First-principles data

Task: estimate the DFT-r2SCAN result for HfMoO4 (space group C2/m).
Answer: largest atomic moment 0.36 μB, magnetisation 0.00 T and lead of parallel spins over the best other order -9 meV per magnetic atom

Q: What does DFT-r2SCAN give for the (110) Ba₂Zr₃S₈ surface (space group C2/m, monoclinic)?
A: The surface energy is 0.42 J/m2.

Q: What does DFT-r2SCAN give for La₂Al₇ (space group C2/m, monoclinic)?
A: The density is 4.05 g/cm³, the energy above competing phases is 47 meV/atom, the cohesive energy is 4.05 eV/atom and the states at Fermi level is 0.25 per eV per atom.

Q: What does DFT-r2SCAN give for Zn₃Mn₉O₁₆ (space group P4̄m2, tetragonal)?
A: The bulk modulus is 153 GPa.

Task: estimate the BSE on r2SCAN result for orthorhombic indium(II) sulfide.
Answer: linear dichroism of the S K edge 0.16 Mb and depth of the S K edge's first peak under the conduction band by the Bethe-Salpeter equation -0.5 eV

Task: estimate the phonons alone in r2SCAN, at 300 K result for Nb₂Te₂Se (space group P2₁/m, monoclinic).
Answer: mean free path of electrons at 300 K in r2SCAN 1.5 nm

Q: What does r2SCAN+U with the gap of HSE06, with independent particles give for Cu2Mg(PO4)2 (space group P1)?
A: The film's extinction coefficient k at 248 nm is 0.35 and the film's refractive index n at 248 nm is 1.73.

Task: estimate the Boltzmann equation in r2SCAN+rVV10 result for LiGaTeS (space group I2₁2₁2₁, orthorhombic).
Answer: share of the lattice thermal conductivity that is tunnelling between modes at 300 K by the Boltzmann equation in r2SCAN 1.82 %, ratio of the best direction's lattice thermal conductivity to the worst's at 300 K by the Boltzmann equation in r2SCAN 1.21, lattice thermal conductivity in its worst direction at 300 K by the Boltzmann equation in r2SCAN 4.71 W/(m K), mean width of the phonons, as a share of their frequency, at 300 K by the Boltzmann equation in r2SCAN 1.43 % and mean lattice thermal conductivity at 300 K by the Boltzmann equation in r2SCAN 5.18 W/(m K)

Q: What does r2SCAN+rVV10 give for YSb₃Te₆ (space group R3m, rhombohedral)?
A: The shear modulus is 20 GPa and the Young's modulus is 50 GPa.

Q: What does DFT-r2SCAN give for the (103) surface of La3Al2O7 (space group I4/mmm)?
A: The surface energy is 1.30 J/m2.

Q: What does anisotropic Eliashberg theory in r2SCAN give for LaZn2 (space group Imma)?
A: The superconducting temperature by anisotropic Eliashberg theory in r2SCAN, with any correction for spin-orbit coupling is 6.2 K.

Task: estimate the r2SCANh result for montroydite (mercury monoxide) (space group Pnma, orthorhombic).
Answer: static dielectric constant 8.9
Experimentally, HgO (Pnma) has a static permittivity of 9.4 (298 K, yellow form, at 100 kHz).

Q: What does DFT-r2SCAN give for NiMn₂Te₄ (space group Fd3̄m, cubic)?
A: The shear modulus is 21 GPa and the Young's modulus is 56 GPa.

Task: estimate the B3LYP result for indium monophosphide.
Answer: calculated least direct gap 1.28 eV, calculated band gap with spin-orbit coupling 1.24 eV, density 4.52 g/cm³ and energy above competing phases -338 meV/atom
In the lab, InP (F-43m) shows a band gap of 1.35 eV (300 K), a band gap of 1.35 eV (cubic (-43m)) and a density of 4.79 g/cm³ (cubic).

Task: estimate the DFT-r2SCAN result for Mg2ZnS3 (space group Cmc21).
Answer: Debye mean of the sound speeds 3.36 km/s, highest sound speed in any direction 6.23 km/s, lowest sound speed in any direction 2.84 km/s, acoustic impedance of a polycrystal 16.2 MRayl and least lattice thermal conductivity at 300 K by Cahill's model 0.77 W/(m K)

Task: estimate the DFT-HSE06 result for SmGa3(BO3)4 (space group R32) (remark: 4f levels left out).
Answer: calculated band gap 6.70 eV

Q: What does DFT-r2SCAN give for the (010) surface of Tm2CdIn5 (space group Pbam)?
A: The surface energy is 0.94 J/m2.

Q: What does r2SCAN+rVV10 give for orthorhombic palladium diselenide (space group Pbca, orthorhombic)?
A: The shear modulus is 22 GPa and the Young's modulus is 57 GPa.

Task: estimate the DFT-r2SCAN result for caesium fluorochromate (space group Cc, monoclinic).
Answer: volume 19.5 Å³/atom

Q: What does Boltzmann equation in the hybrid HSE06, with Zn's mass set to 24.3 give for Mg2ZnAs2 (space group P3m1) (temperature: 300, mass of: Zn, mass: 24.3)?
A: The mean lattice thermal conductivity at 300 K by the Boltzmann equation in HSE06, with one element's mass changed is 1.90 W/(m K), the lattice thermal conductivity in its best direction at 300 K by the Boltzmann equation in HSE06, with one element's mass changed is 2.11 W/(m K), the lattice thermal conductivity in its worst direction at 300 K by the Boltzmann equation in HSE06, with one element's mass changed is 1.49 W/(m K), the ratio of the best direction's lattice thermal conductivity to the worst's at 300 K by the Boltzmann equation in HSE06, with one element's mass changed is 1.42, the mean lattice thermal conductivity with one isotope of each element at 300 K by the Boltzmann equation in HSE06, with one element's mass changed is 1.92 W/(m K) and the mean width of the phonons, as a share of their frequency, at 300 K by the Boltzmann equation in HSE06, with one element's mass changed is 4.62 %.

Q: What does r2SCAN+rVV10 give for NaErTi₂O₆ (space group Pmc2₁, orthorhombic)?
A: The shear modulus is 92 GPa and the Young's modulus is 234 GPa.

Q: What does DFT-r2SCAN give for Cu₃SiSe₄ (space group I4̄2m, tetragonal)?
A: The magnetic moment is 0.00 μB/atom.

Task: estimate the DFT-r2SCAN result for Ca₂(O₂)F₂ (space group C2/m, monoclinic).
Answer: density 3.18 g/cm³, energy above competing phases 5 meV/atom and cohesive energy 5.13 eV/atom

Q: What does r2SCAN+rVV10 give for calcium gallium sulfide (space group R3̄m, rhombohedral)?
A: The magnetic moment is 0.00 μB/atom.